Computed values

tetragonal MgPt2Al (I4/mmm) | DFT-r2SCAN | density of states within about 0.2 eV of the Fermi level 0.234 states/eV per atom | mean Fermi velocity 10.18 10⁵ m/s | Drude plasma energy (mean over directions) 7.203 eV | Drude plasma energy (in the basal plane) 5.788 eV | Drude plasma energy (along c) 9.414 eV | resistivity times mean free path, ρλ (mean over directions) 11.74 10⁻¹⁶ Ω m²
cubic ZrCr2Mn (F-43m) | DFT-HSE06 | density of states within about 0.2 eV of the Fermi level 0.745 states/eV per atom | mean Fermi velocity 3.943 10⁵ m/s